Simulation summary

We ran r2SCAN+rVV10 on Na2CdGe2Se6 [Cc] and found that its band centre from the valence band top (filled shells, Se 4p) is -1.92 eV.
When K6YbI8 [Fm-3m] is calculated with r2SCAN+rVV10, the band centre from the valence band top (filled shells, I 5p) is -4.24 eV.
When SrAgPaS4 [Imma] is calculated with r2SCAN+rVV10, the band centre from the valence band top (filled shells, S 3p) is -2.72 eV.
We ran r2SCAN+rVV10 on K3Tl3CdI8 [R-3m] and found that its band centre from the valence band top (filled shells, Cd 4d) is -7.85 eV, its electrons per atom (filled shells, I 5p) is 5.5 and its band centre from the valence band top (filled shells, I 5p) is -1.35 eV.